{"compound": "orthorhombic Ag₇In", "space_group": "Pmmm, No. 47", "method": "DFT-PBEsol", "formation energy from the elements [eV atom⁻¹]": -0.02}
{"compound": "Rb4HClBr2", "space_group": "P2/m", "method": "hybrid DFT (HSE06)", "remark": "doubtful: it includes the strain energy of another functional's geometry", "formation energy from the elements [eV atom⁻¹]": -1.50}
{"compound": "Mg2La3YO8", "space_group": "Amm2", "method": "DFT (r2SCAN)", "formation energy from the elements [eV atom⁻¹]": -3.49}
{"compound": "tetragonal CaPdAgSi₂", "space_group": "I-4m2, No. 119", "method": "hybrid DFT (HSE06)", "remark": "doubtful: it includes the strain energy of another functional's geometry", "formation energy from the elements [eV atom⁻¹]": -0.52}
{"compound": "rhombohedral RbIF₆", "space_group": "R-3m, No. 166", "method": "PET-MAD-S 1.6 (machine-learned potential)", "formation energy from the elements [eV atom⁻¹]": -2.02}
{"compound": "rhombohedral Pb₃ZnS₂Se₂", "space_group": "R3m, No. 160", "method": "mBEEF", "remark": "doubtful: it includes the strain energy of another functional's geometry", "formation energy from the elements [eV atom⁻¹]": -0.45}
{"compound": "orthorhombic Ca₂LaPt₂PdCd₃", "space_group": "Amm2, No. 38", "method": "hybrid DFT (HSE06)", "formation energy from the elements [eV atom⁻¹]": -0.82}
{"compound": "MgLi2SiS2Se2", "space_group": "Pm", "system": "Pm order with 50% unlike pairs", "method": "DFT (r2SCAN)", "remark": "doubtful: it includes the strain energy of another functional's geometry", "formation energy from the elements [eV atom⁻¹]": -1.23}
{"compound": "monoclinic MoCo₂NiSi₅", "space_group": "Cm, No. 8", "method": "RPA@r2SCAN", "formation energy from the elements [eV atom⁻¹]": -0.26}
{"compound": "tetragonal ScTe₄", "space_group": "P4/mcc, No. 124", "method": "MACE-MPA-0 (machine-learned potential)", "formation energy from the elements [eV atom⁻¹]": -0.66}
{"compound": "monoclinic Co₃PtNi₄", "space_group": "Cm, No. 8", "method": "PET-OMat-S (machine-learned potential)", "formation energy from the elements [eV atom⁻¹]": 0.00}
{"compound": "Y2Rh4In3", "space_group": "P-3m1", "method": "PET-OMat-S (machine-learned potential)", "formation energy from the elements [eV atom⁻¹]": -0.60}